Calculated properties

CdTe(001) contacted by Co by r²SCAN => interfacial energy γ 1.47 J m⁻²
CrPt3 on 4H-SiC(0001) by r²SCAN => interfacial energy γ -0.18 J m⁻²
AlGaN$_2$(10$\bar{1}$0) contacted by Er by r²SCAN => interfacial energy γ -2.57 J m⁻²
PtSn4 on GaAs(110) by r²SCAN => interfacial energy γ 0.66 J m⁻²
Lu on 6H-SiC(000-1) by r²SCAN => interfacial energy γ 0.48 J m⁻²
Na on AlGaAs2(110) by r²SCAN => interfacial energy γ -0.52 J m⁻²
Ni2In on ZnO(10-10) by r²SCAN => interfacial energy γ 0.92 J m⁻²
Ga$_2$AsSb(001) contacted by Ti$_3$Au by r²SCAN => interfacial energy γ -0.18 J m⁻²